Calculated properties

With B3LYP-D4/C-PCM with 12 explicit outer waters, we obtain for [Ca(NH3)(OH)(H2O)5]⁺ in aqueous solution (capped trigonal prismatic, singlet) a mean bond length from Ca to ammonia of 2.523 Å, a mean bond length from Ca to hydroxide of 2.333 Å, a mean bond length from Ca to water of 2.499 Å, a number of hydrogen bonds donated to the outer waters of 10 and a number of hydrogen bonds accepted from the outer waters of 6.